Calculations on the etch step (*O)3Si(OH) + H2O(g) → (*O)2Si(OH)2 + *OH (H2O breaking the Si-O back bond) on amorphous SiO2 surface bearing 1.4 free OH groups per square nanometer (reaction site: Si, initial bonds to O: 1.62, 1.64, 1.64 and 1.66 Å, bond broken: 1.66 Å, cell area: 1.45 nm²) with r2SCAN+rVV10 (remark: one patch of a glass that a learned potential made; one site of one small amorphous model; other bonds change too; the surface is metastable, as it has a lower form; charges from the smooth valence density) yield a total Bader charge of the atoms that came from the gas (with the products adsorbed) of -0.08 e.